DFT results

zinc-blende GaP (F$\bar{4}$3m), (Cd$_{\mathrm{Ga}}$ + Zn$_{\mathrm{Ga}}$) complex, charge -1, spin 1/2, about Cs symmetry, nucleus: P with 4 Ga at 2.35 to 2.37 Å, 3.73 Å from the atom with the most spin, mean of 2 alike by PBEsol on HSE06 geometries (remark: the isotropic part lacks core polarization; in a test radical the isotropic part was over 25% off the all-electron value) -> isotropic ³¹P hyperfine coupling a 10.4 MHz, axial ³¹P hyperfine coupling b (A∥ = a + 2b) 9.91 MHz
zinc-blende InP (F-43m), Mg on In's site next to P on In's site, charge 0, spin 1/2, about C1 symmetry, nucleus: P with 1 P at 2.27 Å and 3 In at 2.61 to 2.65 Å, 4.05 Å from the atom with the most spin by PBEsol on HSE06 geometries (remark: the isotropic part lacks core polarization; in a test radical the isotropic part was over 25% off the all-electron value) -> isotropic ³¹P hyperfine coupling a 133 MHz, axial ³¹P hyperfine coupling b (A∥ = a + 2b) 20.0 MHz